Computed values

PBEsol predicts that trigonal Cd2HgS2Se (space group P3m1, #156) ((0001) in-plane biaxial strain of -2.4%) has a relative change in the (0001) interplanar spacing of 2.246 %.